Calculations on BaAg4O3 [R-3m] with r²SCAN (remark: the magnetic order is undecided) yield a net magnetic moment of 0.0 μB/atom.

Calculations on GaGeSb [Pmma] with r²SCAN+rVV10 yield a net magnetic moment of 0.0 μB/atom.

Calculations on Au2RuTe3 [Pm] with r²SCAN+rVV10 yield a net magnetic moment of 0.0 μB/atom.

With r²SCAN, we obtain for BaY2TiO6 [Cmcm] a net magnetic moment of 0.0 μB/atom.

With r²SCAN+U, we obtain for Gd2Ni2O5 [Pnma] a net magnetic moment of 0.0 μB/atom.

Calculations on YCoHfN3 [Pmmn] with r²SCAN (remark: the magnetic order is undecided) yield a net magnetic moment of 0.2 μB/atom.

Calculations on V2MoS6 [C2/m] with r²SCAN+rVV10 yield a net magnetic moment of 0.0 μB/atom.

Calculations on WMo2N6 [Cmcm] with r²SCAN+rVV10 yield a net magnetic moment of 0.0 μB/atom.

Calculations on dimolybdenum carbide [Pnnm] with r²SCAN yield a net magnetic moment of 0.0 μB/atom.

With r²SCAN, we obtain for Ga2SiO3 [Cmc21] a net magnetic moment of 0.0 μB/atom.

Calculations on La2SiN2S2 [P21] with r²SCAN+rVV10 yield a net magnetic moment of 0.0 μB/atom.

With r²SCAN, we obtain for Zn2In2NbN5 [C2] a net magnetic moment of 0.0 μB/atom.

Calculations on Zn2S3 [I212121] with r²SCAN+rVV10 yield a net magnetic moment of 0.0 μB/atom.

With r²SCAN, we obtain for Fe6ZnGa2 [Fmmm] a net magnetic moment of 1.7 μB/atom.

Calculations on ReMn [Pmc21] with r²SCAN yield a net magnetic moment of 0.0 μB/atom.

With r²SCAN+rVV10, we obtain for LaWO5 [Cmmm] a net magnetic moment of 0.0 μB/atom.

Calculations on strontium indate [Cmcm] with r²SCAN yield a net magnetic moment of 0.0 μB/atom.

With r²SCAN+rVV10, we obtain for Hg2Te [P21] a net magnetic moment of 0.0 μB/atom.

Calculations on Ni3SiO5 [P21/m] with r²SCAN+U yield a net magnetic moment of 0.0 μB/atom.

With r²SCAN, we obtain for Lu2RuO5 [P21/c] (remark: the magnetic order is undecided) a net magnetic moment of 0.2 μB/atom.

Calculations on AlMo2N5 [P63/mmc] with r²SCAN yield a net magnetic moment of 0.0 μB/atom.

With r²SCAN, we obtain for Mn3Fe6Ir3Ga4 [Cm] a net magnetic moment of 1.1 μB/atom.

Calculations on ZnGaSe2 [Pmn21] with r²SCAN+rVV10 yield a net magnetic moment of 0.0 μB/atom.

Calculations on Dy2MgS4 [Pbam] with r²SCAN (remark: 4f moments left out) yield a net magnetic moment of 0.0 μB/atom.